First-principles data

r2SCAN+rVV10//rev-vdW-DF2 predicts that dissociation of adsorbed cyclo[C(CH₂CH)CH(O)CHCHCHCH] into cyclo[C(CHCH)CH(O)CHCHCHCH]* and H* on Ru(101̄1) (remark: the same calculation in rev-vdW-DF2 missed its lab check) has an activation energy from the adsorbed reactant of 0.33 eV.